Formula  Case  Theory  Remark  ¹⁷⁷Hf Fermi contact hyperfine interaction [MHz]  ¹⁷⁷Hf anisotropic hyperfine parameter b (A∥ = a + 2b) [MHz]
monoclinic HfO2  vacancy–niobium complex (V(O)–Nb(Hf)), charge -1, spin 1, on the O site with 4 Hf at a mean 2.20 Å, about C1 symmetry, nucleus: Hf with 7 O at 2.04 to 2.26 Å, 3.41 Å from the atom with the most spin  r²SCAN on HSE06 geometries  hardly checked against measurements for such a metal; the isotropic part lacks core polarization  8.62  -0.18